DFT results

r2SCAN meta-GGA gives β-HgCrO4 a magnetic moment per atom of 0.00 μB per atom.
r2SCAN meta-GGA predicts that hexagonal BaNi2Al (P6/mmm, #191) has a volume of 23.0 Å^3/atom.
r2SCAN meta-GGA gives monoclinic Hf2Ni5N (Pm, #6) (remark: the magnetic order is undecided) a site magnetic moment (max.) of 0.71 μB, a magnetization of 0.13 T, a magnitude of the spin polarisation P at the Fermi energy of 28 % and an energy change from FM to the most stable non-FM ordering of 0.0 meV per magnetic atom.
r2SCAN+rVV10 predicts that orthorhombic Ba2OSe (Pmmn, #59) has a magnetic moment per atom of 0.00 μB per atom.